{"formula": "FrK2TaO4", "sg": "I-42m, tetragonal", "xc": "PBEsol", "hole eff. mass (directional harmonic avg.) [mₑ]": 2.558, "shear modulus (VRH average) [GPa]": 10.61, "Young's modulus (Voigt–Reuss–Hill average) [GPa]": 28.68, "elastic stiffness c11 [GPa]": 67.59, "elastic stiffness c12 [GPa]": 18.48}
{"formula": "ordered LiMg0.5Hg0.5N", "sg": "R3m, rhombohedral", "xc": "LMBJ", "hole eff. mass (directional harmonic avg.) [mₑ]": 0.543}
{"formula": "HfSn2S2Se4", "sg": "P3m1, trigonal", "xc": "r2SCAN+rVV10", "hole eff. mass (directional harmonic avg.) [mₑ]": 0.293}
{"formula": "Mg2Zn2SnPbO8", "sg": "C2/m", "xc": "r2SCAN", "remark": "doubtful", "hole eff. mass (directional harmonic avg.) [mₑ]": 3.245}